Calculated properties

| compound | case | functional | clamped-ion piezoelectric coefficient e33 [C/m2] | internal-strain contribution to the piezoelectric constant e33 [C/m2] | clamped-ion elastic stiffness constant c33 [GPa] |
|---|---|---|---|---|---|
| polar orthorhombic (Pca21) Hf0.5Zr0.5O2 with Sr on 6.25% of the cation sites and compensating vacancies on 3.12% of the O sites | (001) film at +2% biaxial strain, one quasi-random Hf15Zr15Sr2O62 cell, single domain, axis 1 the long one and 3 along the polarization as counted from fluorite | r²SCAN+rVV10 | 0.50 | -2.49 | 396 |
| cation-codoped polar orthorhombic ZrO2 containing Ba (3.12% of cation sites) and Mo (3.12% of cation sites) | 0 GPa, Zr30BaMoO64 quasirandom supercell, single configuration, single domain, 1-axis on the long axis, 3-axis on the polarization vector as defined from cubic fluorite | r²SCAN+rVV10 | 0.65 | -2.88 | 414 |
| non-centrosymmetric orthorhombic Pca21 HfO2 co-substituted with N on 1.56% of the anion positions and H on 1.56% of the anion positions | fully relaxed (zero stress), Hf32O62NH supercell, single ferroelectric domain, Voigt axes 1 ∥ long lattice vector and 3 ∥ P counted from fluorite | r²SCAN+rVV10 | 0.62 | -1.83 | 454 |
| cation-codoped polar orthorhombic HfO2 containing Sc (3.12% of cation sites) and V (3.12% of cation sites) | 0 GPa, Hf30ScVO64 quasirandom supercell, single configuration, single domain, 1-axis on the long axis, 3-axis on the polarization vector as defined from cubic fluorite | r²SCAN+rVV10 | 0.62 | -2.18 | 454 |